Formula & Symmetry & Case & observed & Method & Remark & Result \\
\hline
niobium digermanide (NbGe$_2$) & Fddd, no. 70 & - & - & r2SCAN & - & net magnetic moment μ 0.00 μ_B/atom \\
Ba$_2$TaO$_5$ & P2$_1$, no. 4 & - & - & r2SCAN & the magnetic order is undecided & max. atomic moment 0.33 μB; magnetization 0.02 T; E(lowest non-FM order) − E(FM) 0.0 meV per magnetic atom \\
Sc2IrO6 & P321 & (11-20) surface & - & r2SCAN & may be polar & γ$_{surf}$ 1.35 J m⁻² \\
ZrRuO$_4$ & I4$_1$md, no. 109 & - & - & r2SCANh & - & mean atomic volume 11.7 Å³ per atom \\
Ni$_7$Fe$_{22}$O$_{40}$ & C2, no. 5 & - & - & r2SCAN+U & - & mean atomic volume 10.6 Å³ per atom \\
CaRu$_2$Si & Pnma, no. 62 & - & - & r2SCAN & - & formation energy per atom -0.23 eV atom⁻¹ \\
LaFeSnO$_5$ & P4/nmm, no. 129 & - & - & r2SCAN+U+rVV10 & - & density 5.31 g/cc; decomposition energy (negative if stable) 233 meV per atom \\
CuBiSb$_2$ & P$\bar{3}$m1, no. 164 & - & - & r2SCAN+rVV10 & - & net magnetic moment μ 0.00 μ_B/atom \\
CuMn$_4$GaSe$_8$ & F$\bar{4}$3m, no. 216 & - & - & r2SCAN & - & mean atomic volume 21.3 Å³ per atom \\
Nb$_3$TcO$_{10}$ & C2/m, no. 12 & - & - & r2SCAN & - & net magnetic moment μ 0.00 μ_B/atom \\
Sc$_2$Ge$_2$Te$_5$ & R$\bar{3}$m, no. 166 & - & - & r2SCAN+rVV10 & - & density 5.44 g/cc; decomposition energy (negative if stable) 84 meV per atom; cohesive energy 3.98 eV atom⁻¹ \\
Ni$_2$GaAlS$_5$ & P3m1, no. 156 & - & - & r2SCAN+rVV10 & - & mean atomic volume 18.0 Å³ per atom \\
Ta$_2$Ru$_3$ & Pnma, no. 62 & - & - & revTPSS & - & mean atomic volume 15.2 Å³ per atom \\
Ag$_2$OF & Cmme, no. 67 & - & - & r2SCAN & - & density 7.33 g/cc; decomposition energy (negative if stable) 80 meV per atom; cohesive energy 2.94 eV atom⁻¹; electronic DOS g(E$_F$) 0.27 per eV per atom \\
Ba$_2$OI$_2$ & Ibam, no. 72 & - & - & r2SCAN & - & formation energy per atom -2.49 eV atom⁻¹ \\
ferric oxide (Fe$_2$O$_3$) & C2/m, no. 12 & - & - & r2SCAN+U & - & stabilisation energy of the lowest-energy order found (collinear or non-collinear) with respect to the candidate's own magnetic order 10.0 meV per magnetic atom; energy gain of noncollinear order at fixed geometry 11.9 meV per magnetic atom; angle between the nearest non-collinear spins 127 deg; E(lowest collinear) − E(noncollinear) 10.0 meV per magnetic atom; energy gain of noncoplanar order over the lowest coplanar or collinear state 0.8 meV per magnetic atom; stabilisation of the most favourable collinear or non-collinear magnetic structure with respect to FM 224 meV per magnetic atom \\
LaCr2Th2N6 & I4/mmm & - & - & PBEsol & - & net magnetic moment μ 0.00 μ_B/atom \\
Ga$_2$O(CN$_2$)$_2$ & P$\bar{3}$, no. 147 & - & - & r2SCAN+rVV10 & - & mean atomic volume 11.3 Å³ per atom \\
ScMgPS & Pnma & - & - & r2SCAN+rVV10 & - & mean atomic volume 18.6 Å³ per atom \\
TiW$_3$Si$_2$ & F222, no. 22 & - & - & r2SCAN & - & net magnetic moment μ 0.00 μ_B/atom \\
DyAl$_2$PBr$_6$ & P3, no. 143 & - & - & r2SCAN+rVV10 & - & mean atomic volume 28.8 Å³ per atom \\
ordered In$_{0.5}$Al$_{0.5}$Te(0001) surface & R3m, no. 160 & - & - & r2SCAN+rVV10 & - & γ$_{surf}$ 0.13 J m⁻² \\
2Ha-tantalum diselenide & - & non-spin-polarized & TaSe2 (2H, P63/mmc): density = 8.66 g/cm³ & r2SCAN+rVV10 & - & density 8.50 g/cc; cohesive energy 5.51 eV atom⁻¹; electronic DOS g(E$_F$) 0.806 per eV per atom \\
BPO4 & C2221 & - & BPO4 (I-4): density = 2.81 g/cm³ & r2SCAN0 & - & calculated smallest valence-to-conduction band separation at the same k-point 10.30 eV; density 2.89 g/cc; decomposition energy (negative if stable) 16 meV per atom \\
AgMg2InTe4 & I-4 & - & - & r2SCAN+rVV10 & - & density 4.86 g/cc; decomposition energy (negative if stable) 13 meV per atom; cohesive energy 3.10 eV atom⁻¹ \\
infinite-layer CaCuO$_2$ & - & - & - & HSE06 & - & mean atomic volume 11.8 Å³ per atom \\
Cr2SnTe5 & P3 & - & - & r2SCAN+rVV10 & the magnetic order is undecided & net magnetic moment μ 0.22 μ_B/atom \\
Ti2O3 & P21 & - & Ti2O3 (R-3c): density = 4.574 g/cm³ (X-ray) & r2SCAN+U & - & density 4.27 g/cc; decomposition energy (negative if stable) 89 meV per atom \\
RbPO3 & C2/c & - & - & an optimally tuned hybrid (PBE-based) & - & optimally tuned short-range exact-exchange fraction 36.5 %; spread Ω of the Wannier function used in the optimal tuning 0.88 Å² \\
Cu$_2$GaAl$_3$P$_2$Se$_4$ & C2, no. 5 & light: 638, lifetime: 1, gap: HSE06, bands: semilocal & - & HSE06, with r2SCAN's spin-orbit correction & - & calculated band gap E$_g$ in the photovoltaic cell 1.87 eV \\
MnO & P42/mnm & - & - & r2SCAN+U & - & current spin polarization P (maximized over direction) 0.00 %; maximum altermagnetic spin splitting 0.00 eV; mean altermagnetic band splitting 0.000 eV; energy of the lowest non-altermagnetic order relative to the lowest altermagnetic order -3.7 meV per magnetic atom \\
ZnInSbTe & R3m, no. 160 & - & - & r2SCAN+rVV10 & - & bulk modulus 43 GPa \\